crystal & system & functional & remark & result \\
\hline
Hf(NEtMe)4 adsorbed on bare CoSi2(111), ending in a Si-Co-Si trilayer & molecular adsorbate, areal density 0.91 nm⁻² & rev-vdW-DF2 & - & shortest N-Si bond length between adsorbate and surface 1.89 Å \\
imidazole adsorbed on dried amorphous SiO2, with strained, exposed Si and 1.4 free OH per nm² & coverage 0.69 per nm², intact & r2SCAN+rVV10 & one small patch, and a learned potential made the glass; the surface is metastable, as it has a lower form & shortest N-Si bond length between adsorbate and surface 1.87 Å; largest C-N bond length change, adsorbed minus free molecule -0.023 Å; largest-magnitude change in C-C bond length on adsorption (signed) -0.010 Å \\
adsorbed CH2N on the Si-terminated (011) surface of MnP-type RhSi (axis convention b < a < c) & - & rev-vdW-DF2 & - & minimum adsorbate–surface N–Si distance 1.73 Å; longest C-H bond length in the adsorbate 1.11 Å; C–N bond length in the adsorbate 1.27 Å \\
Ti(N(CH3)2)3Cp adsorbed on Si-terminated C54-TiSi2(111) & - & rev-vdW-DF2 & - & minimum adsorbate–surface N–Si distance 1.99 Å; longest Ti-N bond length in the adsorbate 2.22 Å; longest C-N bond length in the adsorbate 1.49 Å; longest Ti-C bond length in the adsorbate 2.41 Å; longest intra-adsorbate C-C bond length 1.42 Å \\